First-principles data

Within r2SCAN+rVV10, MoO₂Cl₂ adsorbed on 4H-SiC(0001) with monolayer OH termination of the top Si atoms (1.02 intact molecules per nm²) (remark: an idealized termination) is found to have a surface deformation energy of 0.06 eV, a deformation energy of the adsorbate of 0.02 eV, an adsorbate-slab interaction energy, excluding deformation energies of -0.53 eV, a non-local van der Waals contribution to the adsorption energy of -0.28 eV, a ΔE_ZPE on adsorption of 0.02 eV and a highest harmonic wavenumber of the adsorbate of 1028 1/cm.

An Au-for-Hf substitution (Au_Hf) in monoclinic hafnium oxide [No. 14] (charge -2, spin 1/2, about C1 symmetry, nucleus: Hf with 7 O at 1.99 to 2.27 Å, 3.66 Å from the atom with the most spin) was studied in DD-PBE0 on HSE06 geometries (remark: hardly checked against measurements for such a metal; the isotropic part lacks core polarization), where its A_iso(¹⁷⁷Hf) equals 8.84 MHz and its ¹⁷⁷Hf anisotropic hyperfine parameter b (A∥ = a + 2b) equals 0.75 MHz.

*CHOH → *COH + *H on NiSi₂(111) (Si-terminated) was studied in optB88-vdW//rev-vdW-DF2 (remark: not checked against measurements), where its ΔE_rxn (species adsorbed separately) equals 0.59 eV.

Within RPBE//r2SCAN+rVV10, the reaction Cl* + H* → HCl(g) (recombinative desorption) at neighbouring atoms of two dimers in one row (Ge-Cl and Ge-H) on 2×1 (001) face of Ge with hydrogen on the spectator sites and one dimer made up of the first atom and one Sn atom (cell cross-section 2.56 nm² parallel to the surface) (remark: r2SCAN+rVV10 missed its lab check on barriers; no saddle was found) is found to have an E_act of 1.58 eV.

Within DFT-r2SCAN, germanium-doped GaAs (F-43m) with a dopant concentration of 3.4×10²⁰ atoms/cm³ (1.56% of the arsenic replaced) (without spin-orbit coupling, periodic arrangement of neutral dopant atoms, undoped bulk r2SCAN cell dimensions) (remark: the same calculation in HSE06 missed its lab check) is found to have a blue shift of the absorption edge of 0.239 eV, a m*h,opt of 0.408 mₑ and a bare plasma energy of 1.08 eV.

Within DFT-r2SCAN, a P-for-O substitution (P_O) in IGZO [No. 10] (Ga and Zn ordered in rows, charge +1, on the O site with 2 Ga at 1.90 Å and 2 Zn at 1.99 to 2.34 Å, atom: O with 1 P at 1.71 Å and 1 In at 2.13 Å, 1.7 Å from the defect) is found to have a net Bader charge on O in the ground state of -1.40 e and a shift in the QTAIM atomic charge of O from its value in the defect-free crystal of -0.12 e.

An O atom (bonded to 2 Ga and 1 Zn; to 1 In, 2 Ga and 1 Zn without the defect; 3.90 Å from the defect) at interstitial H (charge -1; as a hydroxyl; nearest metals Ga at 2.3 Å, In at 2.5 Å, Ga at 2.6 Å, In at 2.8 Å and Ga at 2.9 Å) in amorphous indium gallium zinc oxide with an atomic ratio of In:Ga:Zn = 1:2:1 was studied in LAK on r2SCAN geometries (remark: such values missed their lab check; a learned potential made the glass; it may ionize in a larger cell; metals trap two of the electrons, and in HSE06 such forms are almost never as stable as charge +1; includes a lasting rearrangement of the glass), where its ¹⁷O quadrupole coupling C_Q (eQV_zz/h) equals -3.35 MHz.

the gas-phase reaction Be(NEt2)2 → Be(NEt2) + NEt2 was studied in a collision-limit estimate on ωB97M(2)//PBE0-D3(BJ) (remark: not checked against measurements), where its upper limit of log10 k∞ (k∞ in s⁻¹) at 200 °C equals -27.9, its upper limit of log10 k∞ (k∞ in s⁻¹) at 300 °C equals -19.6 and its upper limit of log10 k∞ (k∞ in s⁻¹) at 400 °C equals -13.8.

The reaction NH2(surface) + HF(g) → F(surface) + NH3(g) on NH₂/NH₃-terminated AlN(0001) (3:1, one ligand on every top Al) after NH₂-to-F exchange at 9.0 sites/nm² (simulation cell with a 1.00 nm² cross-section parallel to the surface) was studied in r2SCAN+rVV10 (remark: not checked against measurements; the polar slab has an unscreened field), where its mean differential reaction energy over the range from zero to this coverage equals -1.39 eV and its mean reaction energy between 6.0 nm⁻² and this coverage equals -1.08 eV.

An Ag-for-Si substitution (Ag_Si) in tantalum disilicide [No. 180] was studied in RPBE on r2SCAN geometries (remark: not checked against measurements), where its dissolution energy of Ag with elemental bulk Ag and Si as reference states equals 1.87 eV.

the gas-phase dissociative electron attachment e⁻ + WOCl4(AsH3) → WCl4(AsH3) + O⁻ was studied in B2GP-PLYP-D3(BJ)//ωB97X-D3(BJ) (remark: not checked against measurements), where its 0 K thermochemical limit for the reaction equals 4.73 eV.

Within r2SCAN + T-matrix and Boltzmann transport, a C-for-Si substitution (C_Si) in zinc blende Ge₀.₅Si₀.₅ (ordered cell, neutral defect density 1e20 cm⁻³) (remark: this method missed its lab check; the real, disordered material conducts heat much less well) is found to have a 200 K lattice thermal conductivity of 134 W/(m K), a 400 K lattice thermal conductivity of 70.1 W/(m K) and a 600 K lattice thermal conductivity of 48.1 W/(m K).

Within DFT-HSE06, a Ge monovacancy (V_Ge) in alpha-quartz germanium dioxide [No. 152] (charge -3, spin 1/2, about C1 symmetry, nucleus: O with 2 Ge at 1.73 to 1.89 Å, part of the defect, 3.89 Å from the atom with the most spin) (remark: this charge is never the stable one) is found to have a ¹⁷O A_iso of 0.02 MHz, an A_dip(¹⁷O) (A∥ = A_iso + 2A_dip) of -0.16 MHz, a nuclear quadrupole coupling constant of ¹⁷O of -6.17 MHz, an asymmetry parameter η of 0.84 and a Voronoi spin population of the atom of 0.000 electrons.

A Ga atom (with a share of the trapped electrons; neighbours O at 1.84, 1.85 and 1.87 Å; nearest metal In at 2.70 Å; 1.59 Å from the defect) at an O vacancy (charge 0; the missing O was bonded to 2 In and 1 Ga; nearest metals Ga at 1.6 Å, In at 1.7 Å, In at 2.2 Å, Zn at 2.7 Å and Ga at 2.7 Å) in amorphous indium gallium zinc oxide with an atomic ratio of In:Ga:Zn = 1:3:2 was studied in LAK ΔSCF on r2SCAN geometries (remark: not checked against measurements; a learned potential made the glass), where its Ga 2p XPS binding energy shift vs. the mean over Ga atoms in the defect-free film equals -0.62 eV.

Cu in an interstitial position (Cuᵢ) in gallium nitride (charge +1, atom: N with 4 Ga at 1.94 to 2.05 Å and 1 Cu at 2.00 Å, 2.0 Å from the defect) was studied in HSE06 ΔSCF on r2SCAN geometries (remark: such values missed their lab check), where its EB(N 1s) − EB(N 1s, perfect crystal) equals 0.59 eV.

Within HSE06-D3(BJ)//r2SCAN+rVV10, the reaction Ru(tmm)(CO)3 → Ru(tmm)(CO)2* + CO (Ru(tmm)(CO)3 = tricarbonyl(trimethylenemethane)ruthenium) at a full inhibitor layer of ethanol (bound by EtOH + OH* → C2H5O* + H2O; 5.4 per nm²), less one molecule per cell, on amorphous Al₂O₃ with 7.2 OH per 100 Å² of surface (cell footprint 1.11 nm²) (remark: not checked against measurements; a product has no bond to the surface, and might desorb; one patch of a glass that a learned potential made; the slab has a lower form) is found to have a ΔEr for forming the adsorbed products from the non-interacting reactants of 1.82 eV and an E(separated products) − E(separated reactants) of 1.83 eV.

atomic Ru adlayer on Al-terminated RuAl(100) (1.07 nm² of surface per periodic cell) was studied in rev-vdW-DF2 (remark: not checked against measurements; at best metastable in rev-vdW-DF2), where its average formation energy per adsorbate with respect to solid Ru, 22.3 adsorbates/nm² equals 0.56 eV.

A random distribution of interstitial oxygen in Ru₂Al₃ [No. 139] (concentration of 6.0 per 100 host sites) was studied in DFT-PBEsol (remark: a cell changed shape, which a film might not allow), where its g(EF), electronic density of states per atom at the Fermi level equals 0.29 states/(eV atom).

Within RPBE//rev-vdW-DF2, O-precovered Rh(211) (16.9 O per nm²) with adsorbed CCO (1.07 nm² of surface per periodic cell) (remark: the same calculation in rev-vdW-DF2 missed its lab check on clean surfaces; the surface itself rearranges; the layer rearranges into a lower form than its reference; may include a further rebuilding of the surface; the layer is metastable) is found to have a formation energy w.r.t. CH₄(g) + H₂O(g) + H₂(g) of 4.29 eV and a coverage-induced change in adsorption energy from the clean surface (positive if weaker) of 0.98 eV.

One CH4 molecule in a-SiO₂ with a low mass density (guest at the saddle point in one glass model's migration bottleneck, inside a ring with 9 Si and 9 O members, centred 2.62 Å from the nearest atom before gas insertion, tightest contact H to O 2.24 Å) was studied in r2SCAN+rVV10 (remark: the glass is a bond-switching model), where its 7th highest harmonic normal-mode frequency of the gas species with the glass network fixed equals 1330 1/cm, its 8th highest harmonic normal-mode frequency of the gas species with the glass network fixed equals 1310 1/cm, its 9th highest harmonic normal-mode frequency of the gas species with the glass network fixed equals 1310 1/cm, its 10th highest harmonic normal-mode frequency of the gas species with the glass network fixed equals 340 1/cm, its 11th highest harmonic normal-mode frequency of the gas species with the glass network fixed equals 240 1/cm and its 12th highest harmonic normal-mode frequency of the gas species with the glass network fixed equals 170 1/cm.

H loss from MoO(OH)Br₂* to give MoO₂Br₂* and H* on the Si-terminated (101̄1) facet of hexagonal-phase MoSi₂ was studied in harmonic transition-state theory on rev-vdW-DF2 (remark: this method missed its lab check on barriers), where its log10 kf(200 °C) in s⁻¹ equals 7.6, its log10 kf(300 °C) in s⁻¹ equals 8.5, its log10 kf(400 °C) in s⁻¹ equals 9.2 and its common logarithm of the rate constant of the back reaction in s⁻¹ per site, at 300 °C and unit coverages equals 1.9.

Within DD-RSH-CAM, interstitial Ag in β-Si3N4 [P63/m] (remark: a lower state may be missing; less sure for a partly filled d or f shell; this method missed its lab check) is found to have a transition level ε(1+/0) measured from the VBM of 5.33 eV, a transition level ε(1+/0) measured down from the CBM of 1.55 eV, a transition level ε(0/1-) measured from the VBM of 5.57 eV, a transition level ε(0/1-) measured down from the CBM of 1.31 eV, a transition level ε(1-/3-) measured from the VBM of 5.92 eV and a transition level ε(1-/3-) measured down from the CBM of 0.96 eV.

dissociative ionization of gas-phase BiI₃ by electron impact to give BiI₂⁺ + I + 2e⁻ was studied in B2GP-PLYP-D3(BJ)//ωB97X-D3(BJ) (remark: not checked against measurements), where its 0 K thermochemical limit for the reaction equals 9.63 eV.

Within LAK on r2SCAN geometries, crystalline Si₃Ge (P-4m2) with 1.9×10²⁰ cm⁻³ of Al impurities at 1.56% Ge-site occupancy (ordered alloy phase, periodic dopants in the neutral charge state, undoped r2SCAN lattice vectors, spin-orbit effects omitted) (remark: the same calculation in HSE06 missed its lab check) is found to have an optical effective mass along c of the undoped host in the rigid-band approximation at the same hole concentration of 0.326 mₑ and an optical effective mass perpendicular to the c axis of the undoped host in the rigid-band approximation at the same hole concentration of 0.330 mₑ.

The reaction [C2H3O2]* + RuCpEt(CO)2 → [C2H3O2]Ru(C5H5)Et(CO)* + CO (RuCpEt(CO)2 = dicarbonyl(cyclopentadienyl)(ethyl)ruthenium) at a full inhibitor layer of acetic acid (bound by AcOH → C2H3O2* + ½ H2; 7.6 per nm²) on bare Ru(0001) (1.57 nm² cell) was studied in r2SCAN+rVV10 (remark: an unconfirmed saddle), where its qB(reacting O, TS) from Bader charge analysis equals -1.24 e, its qB(reacting Ru, TS) from Bader charge analysis equals 0.85 e and its qB(reacting C, TS) from Bader charge analysis equals 1.12 e.

Within harmonic transition-state theory on r2SCAN+rVV10//rev-vdW-DF2, the reaction AlCpCl2* → AlCl2* + (Cp)* on Al/Ir-terminated IrAl(110) (remark: the same calculation in rev-vdW-DF2 missed its lab check on barriers) is found to have a log10 kf(200 °C) in s⁻¹ of 3.6, a log10 kf(300 °C) in s⁻¹ of 5.6, a log10 kf(400 °C) in s⁻¹ of 6.9, a common logarithm of the rate constant of the back reaction in s⁻¹ per site, at 300 °C and unit coverages of 7.1 and a log10 of the reactive sticking coefficient at 300 °C of 0.0.

an O vacancy with added H near the interface of amorphous Al2O3 on amorphous InGa3Zn2O8 (4.9 Å into the amorphous InGa3Zn2O8 from interface 1) was studied in DFT-HSE06 (remark: one site in one model; shallow levels aren't counted; the passivant doesn't stay bonded at the defect; includes a wider rearrangement of the stack; its depth differs with its charge), where its lowest-formation-energy charge state with the Fermi level at the valence band edge of amorphous InGa₃Zn₂O₈ equals 3 e and its stable charge state at the CBM of amorphous InGa₃Zn₂O₈ equals 1 e.

Within DFT-HSE06, a Ru-for-In substitution (Ru_In) in bixbyite indium oxide [No. 206] (charge +2, spin 3/2, on the In site with 6 O at a mean 2.18 Å, about S6 symmetry, nucleus: Ru with 6 O at 1.96 to 1.97 Å, part of the defect and with the most spin) is found to have a Voronoi spin population of the atom of 2.198 electrons, a s-orbital spin population in the atom's PAW sphere of 0.011 electrons, a PAW-sphere p spin population of the atom of 0.008 electrons, a d contribution to the site's PAW-sphere spin magnetisation of 2.153 electrons and a f-projected spin magnetization within the atom's PAW sphere of 0.001 electrons.

Hf₀.₅Zr₀.₅O₂, antipolar o-phase (Pbca), W on 6.25% and compensating vacancies on 3.12% of cation sites (cell and ions relaxed to zero stress, single Zr₁₅Hf₁₄W₂O₆₄ SQS cell) was studied in DFT-PBEsol (remark: not checked against measurements), where its calculated band gap (counting any defect levels) equals 2.32 eV.

Within r2SCAN+rVV10, the reaction Si-O + H2O → Si-OH + H-O of one molecule with one Si-O bond in Al₂SiO₅ glass (pre-reaction complex at a representative 1.6 Å Si–O bond, attacked Si coordinated by 4 O, leaving O by 2 Si at 137° to that bond) (remark: a learned potential made the glass; other bonds change too) is found to have an atoms-in-molecules (AIM) charge on the Si undergoing attack of 3.25 e, a Bader charge of the leaving oxygen of -1.64 e, a Bader effective charge of the O atom originating from the molecule of -1.34 e and a transferred-H Bader charge of 0.65 e.

Within RPBE//PBE0-D3(BJ), the gas-phase reaction Pt(CH2CHCH2)2 → Pt + CH2CHCH2CH2CHCH2 (remark: the same calculation in ωB97M-V missed its lab check on main-group barriers; the saddle lies below the separated products; the products need a change of spin) is found to have an activation enthalpy at 298 K (one step) of 199.5 kJ/mol.

Within transition-state theory on r2SCAN+rVV10, the reaction O-H* + HfCl4 → O-HfCl3* + HCl at a full inhibitor layer of butylphosphonic acid (bound by BuPO3H2 + OH* → PC4H10O3* + H2O; 5.6 per nm²), less one molecule per cell, on Cu₂O(100) surface bearing 5.6 bridging OH groups per nm², representing the native oxide of copper (1.43 nm² slab cell, gas phase at 10 Pa) (remark: not checked against measurements; from a constrained structure, not a true saddle; the reference layer relaxed to a lower form; the true top may be higher; with estimated vibrations) is found to have a log10(r_net / s⁻¹) per site at 150 °C, competing reactions neglected of -7.2, a log10(r_net / s⁻¹) per site at 250 °C, competing reactions neglected of -5.9 and a log10(r_net / s⁻¹) per site at 350 °C, competing reactions neglected of -4.9.